When an O atom (bonded to 2 In, 1 Ga and 1 Zn; 3.37 Å from the defect) at two interstitial H from a split H2 (charge 0; as one H on metal and a hydroxyl; the metals nearest to either H are Zn at 1.9 Å, In at 1.9 Å, Ga at 2.4 Å, In at 2.5 Å and Zn at 3.2 Å) in amorphous InGaZnO4 of low density (4.75 g/cm³) is calculated with LAK on r²SCAN geometries (remark: such values missed their lab check; a learned potential made the glass), the nuclear quadrupole coupling constant C_Q of ¹⁷O is 1.57 MHz.
We ran r²SCAN+rVV10 on a gain peak (mostly the antisymmetric deformation of CH3 bonded to N; the higher in wavenumber of 2 such) in the infrared difference spectrum (after less before, reacting groups only, field normal to the surface, 20 cm-1 line width) of the step SiMe3(NMe2) → SiMe3* + NMe2* on bare Al(111) (1.1 nm² cell) (remark: such values missed their lab check in r2SCAN+rVV10; the product may have lower forms) and found that its wave number (harmonic) is 1496 cm-1.
We ran ωB97M-V//ωB97X-D3(BJ) on the gas-phase dissociation AsMe2(OiPr)⁻ → AsMe2 + OiPr⁻ (remark: not checked against measurements; the ion is at best metastable) and found that its E_diss at 0 K is 0.74 eV.
We ran DD-PBE0 on HSE06 geometries on the Ti(Hf)–Li(i) pair in m-hafnium oxide (charge 0, spin 1/2, about C1 symmetry, nucleus: Hf with 7 O at 2.06 to 2.26 Å, 3.39 Å from the atom with the most spin) and found that its net spin within the atom's Voronoi cell is 0.003 electrons.
We ran r2SCAN meta-GGA on helium trapped by the molybdenum vacancy in MoN (molybdenum mononitride) in Pnma, orthorhombic (He coordination: 6 N + 4 Mo) and found that its partial charge on helium from Bader analysis is -0.06 e and its Bader atomic volume of helium is 4.8 Å^3.
When a suspended (110)-oriented film, 1.12 nm in thickness, of W (tungsten) in Im-3m, cubic (5-atomic-layer slab, ordered Cl adsorption on the top side at a coverage of 7 × 10¹⁴ atoms/cm², conduction along [1-1-1] at 300 K) is calculated with RPBE on rescaled r²SCAN geometries (remark: not checked against measurements; the adsorbed atoms are so close that they probably repel and overlap), the width-normalised Sharvin conductance G_Sh/W is 12.2 G₀/nm, the ballistic conductance per unit cross-sectional area is 0.835 ×10¹⁵ S/m², the Sharvin conductance per unit area relative to the bulk value is 0.968, the conductivity normalised by its bulk value at the same constant τ is 0.642 and the ballistic conductance relative to the clean film along the same crystal direction is 0.724.
We ran r²SCAN ΔSCF on an O atom (of a hydroxyl; neighbours Ga at 2.10 Å (which has 6 O), In at 2.13 Å (6 O), In at 2.33 Å (5 O); H at 0.980 Å; 0.98 Å from the defect) at interstitial H (charge +1; as a hydroxyl; nearest metals Ga at 2.3 Å, In at 2.4 Å, Ga at 2.5 Å, In at 2.7 Å and Ga at 2.8 Å) in a-In-Ga-O (cation ratio In:Ga = 1:5) (remark: a learned potential made the glass; without the cell's charged background, about 0.2 eV higher per unit of positive charge) and found that its O 1s core-level shift (CLS) from the mean O binding energy in the pristine film is 1.25 eV.
We ran RPBE on the B(i)–V(Au) pair in Au (gold) in Fm-3m, cubic (remark: not checked against measurements) and found that its formation energy relative to the most stable B site is 0.26 eV.
We ran r2SCAN meta-GGA on an ordered substitutional alloy with Si occupying 1/8 of the Ti sites in TiN (titanium nitride) in Fm-3m, cubic (neutral Ti7SiN8 cell of symmetry Fm-3m, in tension along [100], other stresses relaxed) (remark: past the peak, where the crystal may have given way) and found that its [010] lateral strain at a longitudinal tensile strain of 14.1% is -2.3 %.
When a gain peak (mostly the symmetric C-H stretch of CH2 bonded to C and Mo) in the infrared difference spectrum (after less before, reacting groups only, field normal to the surface, 20 cm-1 line width) of the step O-MoCl4* + AlEt3 → O-MoEtCl3* + AlEt2Cl (earlier: MoCl5 binds at O-H and loses Cl as HCl) on α-cristobalite SiO2(101) with 4.9 single silanols per nm² (1.6 nm² cell) is calculated with r²SCAN+rVV10 (remark: not checked against measurements; the product may have lower forms), the gain in integrated IR intensity per cell, taken as that of one line of matching height is 2.2 km/mol.
We ran r2SCAN meta-GGA on N diffusion along the (11-22)[1-100] symmetric tilt grain boundary in hcp Ru (remark: this method missed its lab check) and found that its [1-100] diffusion activation energy, migration plus any defect formation is 1.07 eV, its [11-2-3] diffusion activation energy, migration plus any defect formation is 0.92 eV, its minimum activation energy over directions, referenced to bulk diffusion is -0.09 eV and its activation energy in the easiest direction minus the bulk value, plus the segregation energy is -0.75 eV.
When a C atom (in C4H8O; bonded to 3 H and C) of reacted butanal (turned into C4H9O2 (with OH from the slab, on Ti)) on hydroxylated anatase TiO2(001), with 4.7 terminal OH per nm² (coverage 0.78 per nm²) is calculated with HSE06 ΔSCF on r²SCAN+rVV10 geometries (remark: not checked against measurements; the real surface's full reconstruction is left out; other products may be lower), the core-level C 1s binding-energy shift (relative to C bonded to 3 H and C in gaseous butanal) is -0.79 eV.
We ran PBEsol on HSE06 geometries on the N(O)–N(O) pair in hexagonal lanthanum oxide in P-3m1, trigonal (charge +1, spin 1/2, on the O site with 6 La at a mean 2.73 Å and the O site with 4 La at a mean 2.39 Å, about Cs symmetry, nucleus: La with 6 O at 2.33 to 2.73 Å and 1 N at 2.91 Å, 2.91 Å from the atom with the most spin, mean of 2 alike) (remark: this charge is never the stable one; the isotropic part lacks core polarization) and found that its ¹³⁹La isotropic hyperfine coupling constant is 0.92 MHz and its axial component T of the ¹³⁹La A-tensor (A∥ = a_iso + 2T) is 2.71 MHz.
When the reaction InCH3(g) → InCH3* (adsorption of a growth species) on adsorbate-free InAs(001)-β2(2×4) (2.96 nm² surface cell) is calculated with r²SCAN+rVV10 (remark: not checked against measurements), the energy of adsorption (negative when energetically favourable) is -1.95 eV.
We ran r2SCAN meta-GGA on a single Ir interstitial in low-density amorphous SiO2 (net charge +2, mean of per-cell minimum-energy sites) (remark: this method missed its lab check; the glass is a bond-switching model) and found that its d_min(Ir–X), X = any neighbouring atom is 2.02 Å.
When the Al(As) defect in zinc-blende aluminum arsenide (net magnetization 1 μB (q = -1), 0 μB (q = -2)) is calculated with HSE06 hybrid DFT (remark: such energies were too low in their lab check), the vertical emission energy for recombination of a conduction band electron with the defect in charge state -1 is 0.21 eV, the vertical electron photoionization energy of the defect in charge state -2 is 0.76 eV, the vertical emission energy for radiative capture of a hole by the defect in charge state -2 is 1.32 eV and the Franck-Condon photoionization energy for hole release from charge -1 is 1.87 eV.